Calculated properties

At the DFT (PBE) level, ReWS4 (P-6m2) (at 6 gigapascals) shows a net magnetization of 0.0 Bohr magnetons per atom.